{"compound": "Ta3Ir5", "space_group": "Amm2", "system": "under 12 GPa", "method": "OFR2", "density of states within about 0.2 eV of the Fermi level [states/eV per atom]": 0.538}